Computed values

Within HISS, MgAg2SiSe4 (I-4) is found to have an average electron effective mass of 0.19 m₀.
Sr3Sc2Cu2O5Se2 (I4/mmm) was studied in DFT-PBEsol, where its average electron effective mass equals 0.29 m₀.
Within TASK, Mg3Cd3S5Se (P3m1) is found to have an average electron effective mass of 0.33 m₀.
Within PBEsol+U, BeCuAuSiSe4 (I-4) is found to have an average electron effective mass of 0.09 m₀.
Within DFT-PBEsol, ordered BiOCl0.5I0.5 (P4mm) is found to have an average electron effective mass of 0.36 m₀.
ScAgSSe (R3m) was studied in DFT-PBEsol, where its average electron effective mass equals 0.67 m₀.
MgPb2SSe2 (Cmc21) was studied in DFT-PBEsol, where its average electron effective mass equals 0.18 m₀.
Within r2SCAN+rVV10, Sr3Ca3As4P2 (P-62m) is found to have an average electron effective mass of 0.23 m₀.
Within SG4, Cs3RbNa2As2 (P3m1) (remark: doubtful: the gap is so narrow that the bands may be inverted) is found to have an average electron effective mass of 0.13 m₀.
CaSbAsO6 (P312) was studied in DFT-r2SCAN, where its average electron effective mass equals 0.43 m₀.
Within DFT-r2SCAN, Ca2SrI6 (P-62m) is found to have an average electron effective mass of 0.60 m₀.
Within r2SCAN+D4, ordered Sr2AsCl0.5Br0.5 (P2/m) (remark: doubtful) is found to have an average electron effective mass of 0.44 m₀.
Within r2SCAN+D3(BJ), Sn2HfS2Se4 (P3m1) is found to have an average electron effective mass of 0.44 m₀.
Cs2HgPbS4 (C2) was studied in LAK, where its average electron effective mass equals 0.60 m₀.
Within DFT-PBEsol, Cs2GaScO4 (P2/m) is found to have an average electron effective mass of 0.44 m₀.
Ca2ScTaO6 (Fm-3m) was studied in TASK, where its average electron effective mass equals 0.60 m₀.
GaB4As4Sb (I-4) was studied in MS-B86bl, where its average electron effective mass equals 0.30 m₀.
ScClIBr (C2) was studied in rVV10 (remark: doubtful), where its average electron effective mass equals 1.51 m₀.
Within WC, BeZnTe2 (Pmn21) is found to have an average electron effective mass of 0.22 m₀.
Within DFT (LDA), Al2GaB2P5 (Cm) (remark: doubtful: the gap is so narrow that the bands may be inverted) is found to have an average electron effective mass of 0.32 m₀.
Within HISS, Ga4CO4 (I-4) is found to have an average electron effective mass of 0.30 m₀.
Within DFT-r2SCAN, Ca2H2BrI (P4mm) is found to have an average electron effective mass of 0.65 m₀.
RbAgPo (P4/nmm) was studied in rSCAN, where its average electron effective mass equals 0.09 m₀.
Within TPSS, LiAgCdSiSe3Te (P1) is found to have an average electron effective mass of 0.17 m₀.
Within DFT-r2SCAN, ordered In0.4Ga0.6N (I-4m2) is found to have an average electron effective mass of 0.10 m₀.
Within MS0, SrAg2Se2 (I4/mmm) is found to have an average electron effective mass of 0.13 m₀.
Within DFT-r2SCAN, MgInAlO4 (Imma) is found to have an average electron effective mass of 0.32 m₀.
HfGe3Si2N8 (R3m) was studied in DFT-PBEsol, where its average electron effective mass equals 0.38 m₀.
AlAsO4 (F-43m) was studied in DFT-HSE06, where its average electron effective mass equals 0.51 m₀.
SrLiAs (P-6m2) was studied in optB88-vdW, where its average electron effective mass equals 0.74 m₀.
Within DFT-PBEsol, In2Ga2Al3N7 (R3m) is found to have an average electron effective mass of 0.16 m₀.
Fr5CuO2Te (P4/mmm) was studied in r2SCAN+D3(BJ)-ATM, where its average electron effective mass equals 0.40 m₀.